Computed values

| compound | system | theory | remark | result |
|---|---|---|---|---|
| hydroxylated (001) face of anatase-phase TiO<sub>2</sub> bearing 4.7 terminal OH groups per square nanometer | surface Ti atom (bonded to 6 O; 1.4 Å below the adsorbate-free surface's top heavy atom) beside intact adsorbed HfI4, coverage 0.78 × 10¹⁴ cm⁻² | PBEsol ΔSCF on r2SCAN+rVV10 geometries | its lab check passed, but had no case like this; the real surface's full reconstruction is left out; less sure, as electrons probably drifted into a level that the hole pulls down; less sure for a transition metal in a compound | Ti 2p3/2 BE shift from the substrate signal -0.52 eV |
| clean TiN(100) | surface Ti atom (bonded to 5 N, and to N of the adsorbate; 0.2 Å above the adsorbate-free surface's top heavy atom) beside the adsorbed product of the step SiH2(NHtBu)2 → SiH2(NHtBu)* + NHtBu*, coverage 0.86 × 10¹⁴ cm⁻² | r2SCAN ΔSCF on r2SCAN+rVV10 geometries | its lab check passed, but had no case like this; the program warned about the relaxation's electronic state; the product may have lower forms | Ti 2p3/2 BE shift from the substrate signal 0.54 eV; initial-state part of BE(Ti 2p3/2) − BE(substrate Ti 2p3/2) 0.55 eV; final-state component of the Ti 2p3/2 CLS (referenced to the substrate line) -0.01 eV |